Computed values

rev-vdW-DF2 predicts that a layer of adsorbed CH3C(NCH3)2 on the Ni/Si-terminated NiSi(111) slab (1.54 nm² cell, Me-amd: N,N'-dimethylacetamidinate) (remark: not checked against measurements; the surface itself rearranges; a forced packing, past saturation) has a coverage-dependent average formation energy per adsorbate, θ = 5.2 nm⁻², relative to CH4, NH3 and H2 in the gas phase of 4.65 eV.
harmonic transition-state theory on RPBE//rev-vdW-DF2 gives the formation of 2 CH* from C2H2* on Rh(111) at a precoverage of 6.0 CO nm⁻² (slab area 1.01 × 10⁻¹⁴ cm² per cell) a log10(kf/s⁻¹) at 200 °C of 6.2, a log10(kf/s⁻¹) at 300 °C of 7.4, a log10(kf/s⁻¹) at 400 °C of 8.2 and a log10 kb (s⁻¹ per site, unit coverages) at 300 °C of 3.5.
LAK on r2SCAN geometries gives an O atom (bonded to 3 In and 1 Ga at 1.88 to 2.61 Å) in amorphous multicomponent oxide with In, Ga and Zn cations in a mole ratio of 2:2:1 (pristine, quenched model 1) (remark: such values missed their lab check; a learned potential made the glass) a nuclear quadrupole coupling constant C_Q of ¹⁷O of -3.40 MHz.
RPBE//rev-vdW-DF2 predicts that the surface reaction Ru(cyclo[CH2CHCHCHCHCH])_ads → Ru_ads + cyclo[CH2CHCHCHCHCH]_ads on Ru(0001) (remark: the path may rise further; only an estimate, as no saddle converged) has a forward barrier Ea,fwd, referenced to the adsorbed reactant of 0.95 eV.